{"compound": "trigonal Nb2Ru intermetallic", "space_group": "P-3m1, No. 164", "method": "MACE-MPA-0 (machine-learned potential)", "elastic constant C44 [GPa]": 84.63, "Poisson's ratio from the Hill-averaged bulk and shear moduli": 0.356, "isotropic aggregate VP [km s⁻¹]": 5.853, "vt (polycrystal) [km s⁻¹]": 2.771, "θD^el [K]": 363.9}
{"compound": "tetragonal lithium silver chromium oxide (LiAgCrO4)", "space_group": "I-4, No. 82", "system": "uniaxially strained by +3.6% along [001]", "method": "r2SCAN meta-GGA", "average volume per atom [Å³ per atom]": 14.5}
{"compound": "tetragonal barium silver tin selenide (BaAg2SnSe4)", "space_group": "I-42m, No. 121", "method": "HSE06 hybrid DFT", "ρ [g/cm^3]": 5.727, "average nearest-neighbour interatomic distance [Å]": 2.685, "unit-cell parameter a [Å]": 7.292, "lattice parameter c [Å]": 8.589, "average of the 4 shortest interatomic distances from the Sn site [Å]": 2.526, "expt.": "BaAg2SnSe4 (orthorhombic, I222): density 5.88 g/cm³ (X-ray density)"}
{"compound": "BaPbRuGe2", "space_group": "I4mm", "method": "SevenNet-l3i5 (machine-learned potential)", "average volume per atom [Å³ per atom]": 24.7}
{"compound": "rhombohedral lanthanum lead hafnium oxide (La2PbHfO6)", "space_group": "R3, No. 146", "method": "DFT (PBEsol)", "directional harmonic mean hole mass ⟨1/mh*⟩⁻¹ [m_0]": 2.987, "median optical excitation energy [eV]": 6.896}
{"compound": "rhombohedral lutetium copper oxide (LuCuO2)", "space_group": "R-3m, No. 166", "method": "TASK", "remark": "doubtful", "directional harmonic mean hole mass ⟨1/mh*⟩⁻¹ [m_0]": 1.750}
{"compound": "Zr3InN2", "space_group": "P63/mmc", "system": "at 16 GPa", "method": "r2SCAN meta-GGA", "average volume per atom [Å³ per atom]": 14.4}
{"compound": "CdIn4P4S", "space_group": "R3m", "method": "HSE06 hybrid DFT", "theoretical minimum vertical band gap [eV]": 1.338}
{"compound": "orthorhombic BaAgPbGa2 intermetallic", "space_group": "Imm2, No. 44", "method": "SevenNet-l3i5 (machine-learned potential)", "bulk modulus B0 [GPa]": 44}
{"compound": "monoclinic tantalum rhenium telluride (Ta4ReTe10)", "space_group": "Cm, No. 8", "system": "under biaxial strain of -1% in the (001) plane", "method": "rVV10", "average DOS within approximately ±0.4 eV of the Fermi level [states/eV per atom]": 0.544, "elastic strain energy [meV atom⁻¹]": 1.515, "mean in-plane stress (negative in compression) [GPa]": -0.846}
{"compound": "rhombohedral gold niobium nitride (AuNbN2)", "space_group": "R-3m, No. 166", "method": "r2SCAN meta-GGA", "formation enthalpy [eV per atom]": -0.48}
{"compound": "cubic NbRh2 intermetallic", "space_group": "Fd-3m, No. 227", "system": "constrained to the NbCo2 lattice", "method": "HSE12", "theoretical electronic band gap [eV]": 0.00}